* A15 Nb3Si, Ni substituting for Nb, 1 of 24 replaced: HSE06 energy of substitution -0.1 eV
* Cu3P2O8 (R3): HSE06 (remark: not the ground state; doubtful) theoretical largest energy gap near the Fermi level 3.372 eV
* scandium sulfide (Sc2S3), two-dimensional crystal: HSE06 EA 4.8 eV
* intermetallic BaPt2Al2 (P4/nmm), neutral Al on the Pt site (5-fold site), supercell size: 30 atoms: HSE06 average DOS within approximately ±0.4 eV of the Fermi level 0.456 states/eV per atom
* tin molybdenum selenide (SnMoSe4) (Cm): rVV10 theoretical band gap 0.0 eV
* rubidium potassium arsenide (Rb2KAs) (P6_3/mmc), (11-20) face, 14.6 Å thick film: rMS-RPBEl (remark: doubtful: it includes the strain energy of another functional's geometry) surface energy 0.2 J/m²
* yttrium platinum phosphide (Y2Pt8P) (Cm), neutral N interstitial defect, relative to the pure elements, supercell of 33 atoms: PET-OMAD-S (machine-learned potential) E_form 1.2 eV
* intermetallic Ba2MgGa7 (P-4m2): HISS average DOS within approximately ±0.4 eV of the Fermi level 0.225 states/eV per atom
* hafnium zirconium phosphide (HfZr3P4) (P3m1), neutral P vacancy (site 3 of 4), supercell size: 32 atoms: r2SCAN mean outward relaxation of the nearest neighbours around the defect 0.032 Å, maximum change in position of a host atom 0.070 Å
* IrRh3Cu3 (P63/m), (0001) surface, 10.8 Å film: vdW-DF3-opt2 work function 5.4 eV
* Ti2VFe (P4/mmm), (110) surface, 8.3 Å film: HSE06 work function 4.2 eV
* lutetium scandium aluminum nitride (Lu3Sc3Al2N) (Fmm2): PBEsol longitudinal wave velocity of the polycrystalline aggregate 4.766 km s⁻¹, S-wave velocity of the polycrystalline material 2.863 km s⁻¹, Debye characteristic temperature from elastic data 346.4 K
* SnGe3Te4 (Pm), neutral Te-on-Ge antisite (site 2 of 3), 32-atom cell: HSE06 theoretical energy gap between occupied and unoccupied states 0.000 eV
* calcium platinum lead oxide (CaPtPb2O6) (Cmmm): PBEsol average DOS within approximately ±0.4 eV of the Fermi level 0.340 states/eV per atom
* ZrHfS2Te2, two-dimensional crystal: optB88-vdW E_vac − E_VBM 5.1 eV
* Sc6Si2C (Fm-3m): HSE06 (remark: doubtful: it includes the strain energy of another functional's geometry) E_f -0.6 eV atom⁻¹
* sodium iron selenide (Na2FeSe2) (Ibam), neutral Na vacancy, supercell size: 30 atoms: r2SCAN (remark: not the ground state) total magnetization of the cell 25 μB, maximum local spin moment 3.574 μB
* cesium rubidium bromide (CsRb4Br5) (I4/mmm), (1 0 0) face, 9.8 Å thick film: HISS+SOC E_vac − E_VBM 6.5 eV
* B20 NiSi, Co substituting for Si, 1 of 16 replaced: r²SCAN+rVV10 average DOS within approximately ±0.4 eV of the Fermi level 0.326 states/eV per atom
* antiperovskite Ca3GeN, neutral N vacancy, supercell size: 35 atoms: PBEsol average DOS within approximately ±0.4 eV of the Fermi level 0.626 states/eV per atom
* potassium palladium telluride (K2PdTe2) (Immm), (1 0 0) face, 8.0 Å thick film: r2SCAN ⟨d_NN⟩ 2.898 Å, geometric slab thickness excluding atomic radii 6.301 Å, shortest interatomic distance 2.533 Å
* intermetallic Sc3Rh2PdGa3 (P-62m): vdW-DF2 (remark: doubtful: it includes the strain energy of another functional's geometry) E_f -0.7 eV atom⁻¹
* lanthanum titanium oxide (La2Ti2O7), thin film exposing the (110) face, ca. 12 Å thick, in the ordered crystal's own setting, outermost O sites occupied by Se: r2SCAN theoretical band gap 3.1 eV
* yttrium tin nitride (Y2SnN) (P6_3/mmc), O substituting for N, 1 of 8 replaced: r2SCAN lattice parameter a 3.544 Å, c 15.24 Å, mean dopant–neighbour distance over the 6 closest atoms 2.452 Å, atomic volume change ΔΩ/Ω_0 -0.335 %
* β-HCoO2, neutral O vacancy, supercell size: 64 atoms: HSE06 theoretical largest energy gap near the Fermi level 2.884 eV, theoretical energy gap between occupied and unoccupied states 2.884 eV
* yttrium zirconium arsenide (Y3ZrAs4) (Cmmm), Ge substituting for As (next to 4 Y and 2 Zr), 1 of 16 replaced: r²SCAN-L (remark: doubtful: it includes the strain energy of another functional's geometry) energy of substitution 1.2 eV
* intermetallic Ti2Co3Al (P4/mmm), neutral Al vacancy, supercell size: 24 atoms: r2SCAN average DOS within approximately ±0.4 eV of the Fermi level 0.468 states/eV per atom, spin polarization P close to the Fermi level 41.05 %, total magnetization of the cell 6.498 μB, maximum local spin moment 1.305 μB
* intermetallic ScAu4 (C2/m), neutral Au vacancy, Sc-rich environment, 30 atoms per supercell: HSE06 (remark: doubtful: it includes the strain energy of another functional's geometry) E_form 0.5 eV
* ZrPtNi4 (F-43m), neutral Ni-on-Pt antisite, 24-atom cell: r2SCAN mean outward relaxation of the nearest neighbours around the defect -0.020 Å, maximum change in position of a host atom 0.022 Å
* InTi4C2P (P-6m2), Mg substituting for Ti (site 2 of 2), 1 of 16 replaced: vdW-DF3-opt1 average DOS within approximately ±0.4 eV of the Fermi level 0.515 states/eV per atom
* In6PSb5(1 0 0) surface (C2), 6.8 Å thick film: MS-PBEl E_vac − E_VBM 4.7 eV
* β-CsBiS2 (P21/c), (001) surface, 3.6 Å film: HSE06 ⟨d_NN⟩ 2.708 Å, geometric slab thickness excluding atomic radii 3.070 Å, shortest interatomic distance 2.429 Å